{"compound": "MgBeSe2", "space_group": "P6_3mc", "method": "GLLB-SC", "orientationally averaged effective hole mass (harmonic average) [m₀]": 0.624}
{"compound": "CsInCl2", "space_group": "Cmcm", "system": "on the lattice of CsNaCl2", "method": "r2SCAN", "orientationally averaged effective hole mass (harmonic average) [m₀]": 0.625}
{"compound": "Cd3Mg4O7", "space_group": "Imm2", "system": "+1% uniaxial strain along [010]", "method": "r2SCAN", "orientationally averaged effective hole mass (harmonic average) [m₀]": 1.526, "strain energy per atom [meV per atom]": 0.379, "axial stress under uniaxial loading (tensile positive) [GPa]": 0.954}
{"compound": "Ta2O5 (tantalum pentoxide)", "space_group": "Cmmm", "method": "LAK", "orientationally averaged effective hole mass (harmonic average) [m₀]": 2.101}
{"compound": "CaSrTi2O6", "space_group": "Amm2", "method": "mBJ", "orientationally averaged effective hole mass (harmonic average) [m₀]": 1.429}
{"compound": "HfZr3O8", "space_group": "P-4m2", "method": "GLLB-SC", "remark": "doubtful", "orientationally averaged effective hole mass (harmonic average) [m₀]": 1.607}
{"compound": "CdSnO3 (cadmium metastannate)", "space_group": "Cm", "method": "r2SCAN", "remark": "doubtful", "orientationally averaged effective hole mass (harmonic average) [m₀]": 1.901}
{"compound": "Cd4ZnHgTe6", "space_group": "Pm", "system": "+2.25% uniaxial strain along [010]", "method": "r2SCAN+D3(BJ)", "orientationally averaged effective hole mass (harmonic average) [m₀]": 0.191}
{"compound": "AgCuSc2S4", "space_group": "I-4", "method": "PBEsol", "remark": "doubtful", "orientationally averaged effective hole mass (harmonic average) [m₀]": 1.287}
{"compound": "SnS2 (tin disulfide)", "space_group": "Fd-3m", "method": "PBEsol", "orientationally averaged effective hole mass (harmonic average) [m₀]": 0.798, "modulus of rigidity (Hill average) [GPa]": 27.13, "Young's modulus (Voigt–Reuss–Hill average) [GPa]": 66.74, "single-crystal elastic constant C11 [GPa]": 66.30, "single-crystal elastic constant C12 [GPa]": 28.67}
{"compound": "CdBe3SSe3", "space_group": "R3m", "method": "PBEsol", "orientationally averaged effective hole mass (harmonic average) [m₀]": 0.470}
{"compound": "H2YGaO4", "space_group": "Pm", "method": "GLLB-SC", "remark": "doubtful", "orientationally averaged effective hole mass (harmonic average) [m₀]": 2.495}
{"compound": "Bi2S3", "system": "sheet", "method": "r2SCAN", "orientationally averaged effective hole mass (harmonic average) [m₀]": 0.972}
{"compound": "BN (boron nitride)", "space_group": "P-6m2", "system": "-1% biaxial strain in the (0001) plane", "method": "LDA", "remark": "doubtful", "orientationally averaged effective hole mass (harmonic average) [m₀]": 0.901}
{"compound": "CuF2", "system": "sheet, +2.4% biaxial strain in its plane", "method": "rSCAN", "orientationally averaged effective hole mass (harmonic average) [m₀]": 3.236, "maximum site-projected spin moment [μ_B]": 0.766, "strain energy per atom [meV per atom]": 0.227, "average in-plane stress (tensile positive) [N/m]": 1.396}
{"compound": "WMo3Se2Te6", "space_group": "Imm2", "method": "rVV10", "remark": "doubtful", "orientationally averaged effective hole mass (harmonic average) [m₀]": 1.335}
{"compound": "GaBP2", "space_group": "R3m", "method": "SCAN", "orientationally averaged effective hole mass (harmonic average) [m₀]": 0.262}
{"compound": "GeSi2N4", "space_group": "Cc", "system": "+0.5% uniaxial strain along [010]", "method": "GFN1-xTB (tight binding)", "remark": "doubtful", "orientationally averaged effective hole mass (harmonic average) [m₀]": 2.773}
{"compound": "VOF3 (vanadium oxytrifluoride)", "space_group": "P2_1/c", "system": "-1.5% biaxial strain in the (010) plane", "method": "PBE+D3(BJ)", "remark": "doubtful", "orientationally averaged effective hole mass (harmonic average) [m₀]": 6.155}
{"compound": "GaP (gallium phosphide)", "experiment": "hole mass 0.6 m_e (cubic)", "method": "r2SCAN", "orientationally averaged effective hole mass (harmonic average) [m₀]": 0.226}
{"compound": "Mg2Zn3Se2Te3", "space_group": "R3m", "method": "PBEsol", "orientationally averaged effective hole mass (harmonic average) [m₀]": 0.287}
{"compound": "Na2GaAlO4", "space_group": "P-3m1", "method": "PBEsol", "orientationally averaged effective hole mass (harmonic average) [m₀]": 1.282}
{"compound": "InScN2", "space_group": "P3m1", "system": "+2% uniaxial strain along [1-100], other dimensions held", "method": "rev-vdW-DF2", "remark": "doubtful", "orientationally averaged effective hole mass (harmonic average) [m₀]": 0.530}
{"compound": "K2CaH2Br2", "space_group": "P4/mmm", "method": "r2SCAN+D3(BJ)", "remark": "doubtful", "orientationally averaged effective hole mass (harmonic average) [m₀]": 2.165}